Computed values

When AuPSr2 [Fm-3m, cubic] is calculated with r²SCAN, the computed direct band gap is 1.28 eV.
When MnP2 [Pnnm] is calculated with PBE, the net spin moment is 0.33 μ_B/atom.
We ran HSEsol on Cu2P2Si [I-42d, tetragonal] and found that its V/N is 15.5 A^3/atom.
When Br3I4Ta3Te [P3m1, trigonal] is calculated with r2SCAN+rVV10, the net spin moment is 0.00 μ_B/atom.
We ran r2SCAN+U on CoCuF6Li [Cmmm, orthorhombic] and found that its net spin moment is 0.00 μ_B/atom.
We ran PBEsol+DMFT at 600 K, paramagnetic on KMnO2 [Pmmn, orthorhombic] (double counting: following, kelvin: 600) and found that its energy gap from paramagnetic DMFT is 2.4 eV, its largest long-lived local moment of the paramagnet along a single axis from dynamical mean-field theory is 3.9 μ_B and its max. local √⟨m_z²⟩ (DMFT) is 4.00 μ_B.
When B2Cr2Si [Pmmn, orthorhombic] (NSP calculation) is calculated with r²SCAN, the V/N is 8.9 A^3/atom.
When B6Lu2Ni3 [Cmmm, orthorhombic] is calculated with r²SCAN, the maximum atomic magnetic moment μ_max is 0.23 μ_B, the saturation magnetic polarisation Js is 0.04 T, the modulus of the electron spin polarization P(EF) is 9 % and the energy change from FM to the most stable non-FM ordering is 3 meV per magnetic atom.